Calculated properties

At the r2SCAN+rVV10 level, monoclinic SiI2Br(20-1) (space group C2/m) shows a surface energy of 0.1 J/m2. At the DFT (r2SCAN) level, monoclinic Sc2Zr intermetallic (space group C2/m) (remark: the magnetic order is undecided) shows a net moment of 0.2 μB/atom. At the GW (G0W0@HSE06) level, orthorhombic lead gallium oxide PbGa4O7 (space group Pmn2_1) shows a calculated band gap of 5.8 eV. At the r2SCAN+rVV10 level, tetragonal Ba4BiSbO (space group I4mm) shows a shear modulus of 21 GPa and a Young's modulus of 52 GPa. According to DFT (r2SCAN), monoclinic strontium arsenide Sr3As14 (space group P2_1/c) has a density of 4.73 g/cm³, an energy above competing phases of 15 meV/atom and a cohesive energy of 3.18 eV/atom. According to the RPA on the bulk modulus (on r2SCAN's orbitals), rhombohedral hafnium gallium carbide Hf5Ga2C3 (space group R-3m) has a bulk modulus by the RPA of 166 GPa. Experiment gives MnO (Fm-3m) a shear modulus of 68.3 GPa (300 K). Experiment gives MnO (cubic, Fm-3m) a Young's modulus of 173 GPa (293 K, polycrystal average from single-crystal data). At the DFT (r2SCAN) level, wurtzite MnO (space group P63mc) shows a shear modulus of 23 GPa and a Young's modulus of 66 GPa. At the DFT (r2SCAN) level, tetragonal Cd2SnSiP4 (space group I-4) shows an electronic permittivity by r2SCAN of 10.04. According to DFT (r2SCAN), monoclinic indium iridium oxide InIrO4 (space group P2_1/c) has a density of 8.74 g/cm³, an energy above competing phases of 24 meV/atom, a cohesive energy of 4.70 eV/atom and a states at Fermi level of 0.16 per eV per atom. According to DFT (r2SCAN), tetragonal Nb2Pd3 intermetallic (space group I4/mmm) has a bulk modulus of 195 GPa. According to DFT (r2SCAN), orthorhombic scandium selenide Sc3Se2 (space group Pnma) has a net moment of 0.0 μB/atom. According to derived from diffusion Monte Carlo on cohesion (with LDA's fixed nodes) and from the RPA on formation and cohesion (on r2SCAN's orbitals), monoclinic Ca4Al2Si2O11 (space group C2) has a shortfall of the RPA's cohesive energy of 0.30 eV per atom. According to DFT (r2SCAN), the (0001) surface of MnOs3 (space group P63/mmc) has a work function of 5.0 eV. According to DFT (r2SCAN), orthorhombic BiInSeS2 (space group Pnma) has a volume of 26 Å³/atom. At the DFT (r2SCAN) level, alpha-K2AgF4(100) shows a surface energy of 0.2 J/m2. At the r2SCAN+U level, monoclinic neptunium titanium oxide NpTi2O6 (space group C2/m) shows a bulk modulus of 164 GPa.